First-principles data

When Mg on Zr's site next to Nb on Zr's site in monoclinic ZrO2 (P21/c) (charge -2, spin 1/2, about C1 symmetry, nucleus: O with 1 Nb at 2.00 Å, 1 Zr at 2.00 Å and 1 Mg at 2.04 Å, 2.0 Å from the atom with the most spin) is calculated with DD-PBE0 on HSE06 geometries, the a_iso(¹⁷O) is 2.83 MHz, the anisotropic ¹⁷O hyperfine coupling constant b (A∥ = a + 2b) is -2.34 MHz, the oxygen-17 quadrupole coupling constant (QCC) is 1.41 MHz and the net spin within the atom's Voronoi cell is 0.013 electrons.
We ran rev-vdW-DF2//r2SCAN+rVV10 on the ligand transfer F* + SnCl4 → Cl* + SnFCl3, which hands Cl to a top Si atom (originally bonded to 3 O and 1 F) on crystalline SiO2 in the α-cristobalite form, (101) face, with 4.9 F atoms/nm² (1.63 nm² cell) (remark: not checked against measurements) and found that its initial-state adsorption energy E_ads (negative values indicate binding) is -0.30 eV, its net reaction energy including product desorption, relative to the separated reactants is 0.81 eV, its E(adsorbed products) − E(separated reactants) is 0.48 eV and its product desorption energy is 0.33 eV.
We ran PBEsol on HSE06 geometries on an O vacancy (charge +2; 2.3 Å into the amorphous SiO2 from the interface at the C face (000-1) of 4H-SiC; nearest its centre are Si at 2.0 Å, O at 2.0 Å and O at 2.3 Å) in a stack of nitrided SiO2 layer on the basal faces of 4H-SiC (remark: atoms' shifts narrowly missed their lab check; one small model of the interface) and found that its defect-induced initial-state C 1s core-level shift for one atom 3.1 Å from the defect center is 1.10 eV, its defect-induced initial-state Si 2p core-level shift for one atom 3.2 Å from the defect center is 1.20 eV, its defect-induced initial-state O 1s core-level shift for one atom 3.2 Å from the defect center is 1.33 eV, its defect-induced initial-state Si 2p core-level shift for one atom 3.3 Å from the defect center is 0.96 eV, its defect-induced initial-state O 1s core-level shift for one atom 3.3 Å from the defect center is 0.91 eV and its defect-induced initial-state O 1s core-level shift for one atom 3.4 Å from the defect center is 0.66 eV.
When monoclinic (P21/c) Hf0.25Zr0.75O2 with Gd on 6.25% of the cation sites and compensating vacancies on 1.56% of the O sites (stress-free, one quasi-random Zr23Hf7Gd2O63 cell) is calculated with hybrid DFT (HSE06) (remark: not checked against measurements), the shortest pseudocubic lattice parameter is 5.182 Å, the bpc (apc ≤ bpc ≤ cpc) is 5.205 Å and the max(apc, bpc, cpc) is 5.345 Å.